Simulation summary

InGaZnO₄ in a low-density amorphous state at 5.24 g/cm³, O atom (bonded to 3 In; 2.55 Å from the defect) at interstitial H (charge -1; as a hydroxyl; nearest metals Zn at 2.3 Å, Zn at 2.6 Å, In at 2.9 Å, In at 3.0 Å and In at 3.3 Å)
functional: r²SCAN
remark: such values missed their lab check; a learned potential made the glass; metals trap two of the electrons, and in HSE06 such forms are almost never as stable as charge +1; the sign means little, as η is near 1
quadrupole coupling C_Q of ¹⁷O: -4.59 MHz
field-gradient asymmetry η: 0.99

subsurface interstitial F under the W(110) surface, the most weakly bound atom of an adsorbed layer of 5.3 F atoms/nm² (3 per cell), with the others left on the surface, most stable site 2.15 to 4.3 Å deep
functional: BEEF-vdW on rescaled rev-vdW-DF2 geometries
remark: the same calculation in rev-vdW-DF2 missed its lab check on pure metals
energy relative to F on the surface: 6.49 eV

carbon (C) in Fd3̄m, Ga_C, μ_tot(q = 0) = 1 μB, μ_tot(q = -1) = 0 μB
functional: r²SCAN
mass-weighted displacement ΔQ between the charge states (0/-1): 0.46 amu^½ Å
largest displacement of an atom between the charge states (0/-1): 0.04 Å

Si-site vacancy at the Ca-terminated surface of the CrB-type CaSi(010) slab, ideal bulk truncation, energetically most favorable termination
functional: r2SCAN + transition-state theory with r2SCAN vibrations
remark: this method missed its lab check on pure metals' adatoms; uses lower magnetic states in which it wasn't relaxed
log10 of the defect's own diffusion coefficient in cm²/s at 300 °C (across [001]): -28.5
log10 of the surface mass-transport diffusivity δD in cm³/s at 100 °C (across [001], stoichiometric crystal): -65.2
log10 of the surface mass-transport diffusivity δD in cm³/s at 300 °C (across [001], stoichiometric crystal): -45.1
log10 of the surface mass-transport diffusivity δD in cm³/s at 400 °C (across [001], stoichiometric crystal): -39.5

CHCNCH* → CHCNC* + H* on Al/Ir-terminated IrAl(110)
functional: rev-vdW-DF2
remark: this method missed its lab check
activation barrier from the adsorbed reactant: 1.26 eV

gaseous TeF3⁺, cation of: tellurium trifluoride
functional: ωB97M-V//ωB97X-D3(BJ)
ground-state spin multiplicity: 1

one sulfur atom incorporated in delta-phase Ni₂Si at the nickel lattice site 3.8 Å below the (100) surface terminated by nickel, off-site relaxation of S, indices for a cell with b < a < c
functional: rev-vdW-DF2
remark: this method missed its lab check on pure metals; the clean slab may be magnetic
substitution energy (S taken from gaseous H2S minus H2, Ni returned to ferromagnetic solid Ni): 1.66 eV

single Pb atom on freestanding 1H-WSe₂ monolayer with an Se divacancy formed by removing the top and bottom Se atoms of one column
functional: RPBE on r2SCAN+rVV10 geometries
remark: not checked against measurements
barrier to pass through the sheet from where it lands: 3.89 eV

4H-SiC(0001) with a monolayer of OH (one on each top Si site), Hf atom (in Cl3Hf; bonded to 3 Cl, and to 3 O of the surface) of the adsorbed product of the step O-H* + HfCl4 → O-HfCl3* + HCl, coverage = 1.02/nm2
functional: r2SCAN+rVV10
remark: an idealized termination; the product may have lower forms
shortest bond length Hf-Cl: 2.33 Å
longest bond length Hf-Cl: 2.45 Å
shortest bond length Hf-O (to the surface): 1.97 Å
longest bond length Hf-O (to the surface): 2.35 Å
height above the adsorbate-free surface's top heavy atom: 1.4 Å

amorphous In-Ga-O with In:Ga = 1:2, O atom (neighbours Ga at 1.80 Å (which has 4 O), Ga at 1.82 Å (3 O); 2.83 Å from the defect) at an O vacancy (charge +1; the missing O was bonded to 2 In and 2 Ga; nearest metals Ga at 1.7 Å, In at 2.0 Å, In at 2.4 Å, Ga at 2.5 Å and Ga at 3.4 Å)
functional: r²SCAN
remark: a learned potential made the glass; this form is never the stable one in HSE06
net s spin on the atom (in its PAW sphere): 0.002 electrons
net p spin on the atom (in its PAW sphere): 0.074 electrons

amorphous oxide with a metal composition of In:Ga:Zn = 2:1:1, O atom (neighbours Ga at 1.82 Å (which has 4 O), In at 2.19 Å (6 O), In at 2.34 Å (6 O), In at 2.35 Å (5 O)), sample 4, generated by quenching, no defect introduced
functional: LAK ΔSCF on r2SCAN geometries
remark: not checked against measurements; a learned potential made the glass
core-level O 1s binding-energy shift (relative to its element's mean in the defect-free film): -0.17 eV

dielectric stack of HfO₂ on nitrided SiO₂ on the (001) surface of silicon, mean line of the regular O atoms inside the amorphous SiO2 on the channel's lower face in a stack
functional: r2SCAN ΔSCF on HSE06 geometries
remark: one small model of the interface; includes this model's interface dipole
core-level O 1s binding energy (from the valence band maximum of Si, calibrated to one measured line): 532.36 eV

aqueous conversion of [Ru(HO2)(OH)4(H2O)]⁻ (octahedral, triplet, ligand bound by 1 O, protonated at O) to [Ru(O2)(OH)3(H2O)]⁻ (trigonal bipyramidal, singlet, ligand bound by 1 O), balanced by liquid water; ligand, in any protonation state: peroxide
functional: r2SCAN-D4/SMD//B3LYP-D4 with no outer waters
remark: not checked against measurements
standard Gibbs energy change at 25 °C: 21.4 kJ/mol

amorphous In-Zn-O with In:Zn = 1:1, In atom (bonded to 5 O; 3.51 Å from the defect) at an O vacancy (charge 0; the missing O was bonded to 1 In and 3 Zn; nearest metals Zn at 1.5 Å, Zn at 1.7 Å, Zn at 1.7 Å, Zn at 2.7 Å and In at 3.0 Å)
functional: r²SCAN
remark: such values missed their lab check, which had only other elements; a learned potential made the glass; it may ionize in a larger cell; includes a lasting rearrangement of the glass
quadrupole coupling C_Q of ¹¹⁵In: 182 MHz
field-gradient asymmetry η: 0.77

theta-aluminum(III) oxide in C2/m, V_Al, charge -2, spin 1/2, on the Al site with 4 O at a mean 1.77 Å, about Cs symmetry, nucleus: Al with 4 O at 1.73 to 1.77 Å, 3.18 Å from the atom with the most spin
functional: HSE06
quadrupole coupling eQVzz/h of ²⁷Al: -5.65 MHz
field-gradient asymmetry η: 0.62
net spin on the atom (in its Voronoi cell): -0.001 electrons

interstitial H in amorphous In-Ga-Zn oxide (In:Ga:Zn = 2:1:2), mean over samples
functional: HISS
remark: a learned potential made the glass; the activation energy is too high, to judge by measurements
long-range migration barrier from the deepest site (charge +1): 1.46 eV

alpha-tellurium(IV) oxide, Hᵢ
functional: HSE06
remark: the host's gap may be too narrow; not checked against measurements
transition level above valence band (+1/-1): 2.95 eV
transition level below conduction band (+1/-1): 1.26 eV

CH₂NH₂* → CHNH₂* + H* on Al/Co-terminated CoAl(110)
functional: harmonic transition-state theory on RPBE//rev-vdW-DF2
log10 of the forward rate constant in s⁻¹ (200 °C): 11.5
log10 of the forward rate constant in s⁻¹ (300 °C): 11.8
log10 of the forward rate constant in s⁻¹ (400 °C): 12.1
log10 of the backward rate constant in s⁻¹ (300 °C, per site at unit coverages): 8.5

gas-phase reaction GeCl3(NHiPr) → GeHCl3 + HN=CMe2
functional: CCSD(T)//PBE0-D3(BJ)
remark: not checked against measurements
reaction enthalpy at 298 K: 104.2 kJ/mol

amorphous oxide with a metal composition of In:Ga:Zn = 1:3:2, Ga atom (bonded to 6 O; to 4 O without the defect; 3.89 Å from the defect) at an O vacancy (charge +2; the missing O was bonded to 1 In, 1 Ga and 1 Zn; nearest metals In at 2.2 Å, Ga at 2.5 Å, Zn at 2.7 Å, Zn at 3.0 Å and Ga at 3.8 Å)
functional: LAK on r2SCAN geometries
remark: such values missed their lab check; a learned potential made the glass; includes a lasting rearrangement of the glass
quadrupole coupling C_Q of ⁷¹Ga: 14.9 MHz

gaseous Ru(CH2CHCH2)2
functional: ωB97X-D3(BJ)
dipole moment: 0.32 D

bare Ru(0001) versus methylated amorphous SiO2 (a model of SiOCH), with 2.8 Si-CH3 and 1.4 OH per nm², initial uptake of bis(ethylcyclopentadienyl)ruthenium after the inhibitor benzaldehyde (100 Pa; a full layer wherever it stays), precursor at 10 Pa
functional: transition-state theory on rev-vdW-DF2//r2SCAN+rVV10 (no better than guessing on published processes)
remark: this method missed its lab check on sticking probabilities; first steps on ideal surfaces, not a film's selectivity; one patch of a glass that a learned potential made; the slab may have a lower form; this approach missed its lab check on selectivity; uptake on Ru(0001) is rough; uptake on SiOCH is rough
log10 of the uptake rate on Ru(0001) over that on SiOCH (250 °C): 2.3
log10 of the uptake rate on Ru(0001) over that on SiOCH (350 °C): 1.2

gas-phase ion-pair formation e⁻ + SnMe2(OMe)2 → SnMe2(OMe)⁺ + OCH3⁻ + e⁻
functional: r2SCAN-D4//ωB97X-D3(BJ)
remark: not checked against measurements
thermochemical threshold energy at 0 K: 8.38 eV

fluorinated bixbyite In₂O₃(111) with 3.4 F/nm², reaction In* + 3 F* + C2H6(g) → In vacancy + InF2(C2H5)(g) + HF(g) at a top In atom (originally bonded to 3 O and 3 F), surface area of 1.78 nm² per cell
functional: r2SCAN+rVV10
remark: this method missed its lab check on which materials etch
overall reaction energy per atom removed: 7.10 eV